Computed values

Crystal & Space group & Theory & Result \\
\hline
C$_{12}$H$_{14}$Cl$_2$N$_2$OSZn & P-1 & r2SCAN+rVV10 & E above hull 222 meV atom⁻¹; atomisation energy per atom 4.63 eV/atom; density 1.75 g/cm3 \\
Al$_2$Cu$_2$Ni$_2$TiHf & P-4m2 & r²SCAN & average Bader volume per Hf atom 13.2 Å3; average Bader volume per Ti atom 9.8 Å3; average Bader volume per Ni atom 17.6 Å3; average Bader volume per Cu atom 16.1 Å3; average Bader volume per Al atom 8.9 Å3 \\
Ni$_5$FeV$_4$ & P4/mmm & r²SCAN & density of states at the Fermi level 0.74 per eV per atom \\
ZnMnLa$_2$N & P4/mmm & r²SCAN & magnetization M 0.00 Bohr magnetons per atom \\